| Compound | Symmetry | Method | Magnetization M [Bohr magnetons per atom] |
|---|---|---|---|
| Cu2GaAlSe4 | I-4 | DFT-HSE06 | 0.0 |
| AgHgSI | P2_12_12_1 | DFT-HSE06 | 0.0 |
| Co3Si | P6_3/mmc | DFT (LDA) | 0.0 |
| Cs3Sn2I7 | I4/mmm | r2SCAN+rVV10 | 0.0 |
| GeIBr | R-3m | HSE06+D3 | 0.0 |
| Ge4Te3Se | R3m | r2SCAN+rVV10 | 0.0 |
| ZnAlSbTe | Pmc2_1 | DFT-r2SCAN | 0.0 |
| Ba2EuNbO6 | C2/m | DFT-r2SCAN | 0.6 |
| Ba9Ge4O | I4/m | DFT-r2SCAN | 0.0 |
| Ba2MnO3 | C2/c | DFT-r2SCAN | 0.0 |
| magnesium diboride | I4_1/amd | r2SCAN+rVV10 | 0.0 |
| PTeSe3 | P21/m | r2SCAN+rVV10 | 0.0 |
| Zn3BeO4 | I-42m | DFT-HSE06 | 0.0 |
| Zn3CoFe8O16 | R3m | r2SCAN+U | 0.0 |
| RBBF | R32 | r2SCAN+rVV10 | 0.0 |
| La2SiO2 | I4/mmm | r2SCAN+rVV10 | 0.0 |